Simulation summary

CaMo<sub>4</sub>Au<sub>2</sub> intermetallic (R-3m, no. 166) / DFT-r2SCAN / formation energy: -0.1 eV per atom
aluminum chromium telluride AlCr<sub>3</sub>Te<sub>6</sub> (P-31m, no. 162) / DFT-r2SCAN / formation energy: -0.4 eV per atom
Bi2 S4 Sn3 Te2 (R-3m, no. 166) / r2SCAN+rVV10 / formation energy: -0.4 eV per atom
niobium cobalt phosphide NbCo<sub>3</sub>P<sub>2</sub> (Pmn2<sub>1</sub>, no. 31) / r2SCAN+rVV10 / formation energy: -0.7 eV per atom
copper aluminum oxide Cu<sub>2</sub>Al<sub>2</sub>O<sub>5</sub> (C2/c, no. 15) / DFT-r2SCAN / formation energy: -2.1 eV per atom
palladium silicide Pd<sub>8</sub>Si (Cmmm, no. 65) / DFT-r2SCAN / formation energy: -0.3 eV per atom
molybdenum manganese arsenide MoMn<sub>3</sub>As<sub>3</sub> (C2/m, no. 12) / r2SCAN+rVV10 / formation energy: -0.3 eV per atom
O4 S1 Sr1 (I-42m, no. 121) / DFT-r2SCAN / formation energy: -2.4 eV per atom; vs experiment: O4 S1 Sr1 (Pnma): formation enthalpy -2.504 eV/atom (298 K, precipitate)